First-principles data

When Sr₃AcV₂O₈ (C2, No. 5) is calculated with HSE06, the largest absolute integrated magnetization in any V atomic sphere is 1.42 μ_B.